Formula & Symmetry & Functional & Result \\
\hline
Lu$_{2}$SiSe & No. 166 & HISS & second-order elastic constant C$_{33}$ 136.0 GPa; second-order elastic constant C$_{44}$ 61.14 GPa; Poisson's ratio (Hill) 0.207; polycrystalline longitudinal sound velocity 4.171 km/s; speed of sound (shear waves, polycrystal) 2.536 km/s; Debye temperature from elastic constants 291.7 K \\
ScCo$_{2}$Al$_{5}$ & No. 139 & PBEsol & formation energy from the elements -0.52 eV per atom \\